Simulation summary

At the CCSD(T)//ωB97X-D3(BJ) level, the reaction Zr(SiH3)4(g) → Zr(SiH3)3(g) + SiH3(g) (remark: not checked against measurements) shows a BDE(0 K) of 2.37 eV.
At the r2SCAN-D4//ωB97X-D3(BJ) level, the gas-phase dissociation Al(acac) → Al + acac (acac: acetylacetonato) (remark: not checked against measurements) shows a BDE(0 K) of 5.07 eV.
According to PBE0-D3(BJ)//ωB97X-D3(BJ), the gas-phase dissociation Ni(OAc)2 → Ni(OAc) + OAc (remark: not checked against measurements; a ground state's spin is unsure) has a BDE(0 K) of 4.08 eV.
According to PBE0-D3(BJ)//ωB97X-D3(BJ), the gas-phase dissociation SnMe3(NC4H8) → SnMe3 + NC4H8 (ligand: pyrrolidino) (remark: not checked against measurements) has a BDE(0 K) of 2.54 eV.
According to B2GP-PLYP-D3(BJ)//ωB97X-D3(BJ), the gas-phase bond fission of OsO2Cl yielding OsO2 + Cl (remark: not checked against measurements) has a BDE(0 K) of 4.19 eV.
According to ωB97M-V//ωB97X-D3(BJ), the gas-phase dissociation AlMeCl → AlCl + CH3 (remark: not checked against measurements) has a BDE(0 K) of 1.32 eV.
At the B2GP-PLYP-D3(BJ)//ωB97X-D3(BJ) level, the gas-phase bond fission of WOI yielding WO + I (remark: not checked against measurements; a ground state's spin is unsure) shows a BDE(0 K) of 3.18 eV.
At the B2GP-PLYP-D3(BJ)//ωB97X-D3(BJ) level, the gas-phase bond fission of CrO2(OH) yielding CrO(OH) + O (remark: not checked against measurements; the double hybrid and the other functionals disagree; spin-contaminated) shows a BDE(0 K) of 3.72 eV.
According to ωB97M-V//ωB97X-D3(BJ), the gas-phase dissociation Mn(CO)5 → Mn(CO)4 + CO (remark: not checked against measurements; the double hybrid and the other functionals disagree; a ground state's spin is unsure) has a BDE(0 K) of 1.72 eV.
At the CCSD(T)//ωB97X-D3(BJ) level, the gas-phase bond fission of LaBr2(NH2) yielding LaBr(NH2) + Br (remark: not checked against measurements) shows a BDE(0 K) of 4.72 eV.
According to r2SCAN-D4//ωB97X-D3(BJ), the gas-phase bond fission of HCOF yielding CHF + O (remark: not checked against measurements) has a BDE(0 K) of 8.11 eV.
According to B2GP-PLYP-D3(BJ)//ωB97X-D3(BJ), the gas-phase dissociation InH3(NMe3) → InH2(NMe3) + H (remark: not checked against measurements) has a BDE(0 K) of 3.11 eV.